First-principles data

At the GGA-PBEsol level, Cl diffusion along the coincidence interface of Cu(111) with Ta-terminated rock-salt TaN(111) (matched at 13:9 surface cells, rotated by 13.9°, TaN strained by -2.3% and -2.3%) (remark: the same calculation in r2SCAN missed its lab check; an idealized interface) shows an energy of the substitutional Cl above the most stable state of Cl there of 0.36 eV and an energy of the pair of substitutional Cl and a vacancy on Cu sites above the most stable state of Cl there of 0.00 eV.